DFT results

1. VMn2Co (Fm-3m): DFT-r2SCAN (remark: doubtful) density of electronic states g(E) within roughly 0.2 eV on either side of the Fermi level 0.686 states/eV per atom, avg. Fermi velocity vF 2.736 10⁵ m/s, spin polarisation in the vicinity of the Fermi level -23.33 %, max. atomic spin moment ms 3.043 Bohr magnetons
2. Bi2CuY (P4/nmm), (100) surface, 9.0 Å thick: N12 density of electronic states g(E) within roughly 0.2 eV on either side of the Fermi level 0.460 states/eV per atom